Task: estimate the PBE result for tetragonal NZr2 (001) [P42/mnm, #136] (6.5 Å slab).
Answer: density of states within about 0.2 eV of the Fermi energy 0.901 states/eV per atom

Task: estimate the PET-OMat-S+D3(BJ) (machine-learned potential) result for a neutral H interstitial in HfSnS4 [Imma] (24-atom cell, from the pure elements).
Answer: defect formation enthalpy ΔHf -0.03 eV

Q: What does PBE give for rhombohedral Cd2S3Se2Zn3 (11-20) [R3m, #160] (3.9 Å slab) (remark: doubtful: it includes the strain energy of another functional's geometry)?
A: The surface energy σ is 0.24 J/m².

Q: What does PBE give for a (001)-oriented film of Co2Pd (parent-cubic {110} orientation, with a thickness of about 12 Å)?
A: The magnetization M is 1.32 μ_B/atom.